Computed values

We ran SOGGA on the (010) surface of V9W (space group P21/m) (6.3 Å film) (remark: doubtful: it includes the strain energy of another functional's geometry) and found that its specific surface energy is 3.0 J/m2.